Computed values

[HSE12] tetragonal Sr4PbO5 (No. 79), Va_O^× defect (5-fold site), cell size N_atoms = 40: calculated max. energy gap near E_F = 2.350 eV, calculated energy separation between the highest filled and lowest empty states = 2.350 eV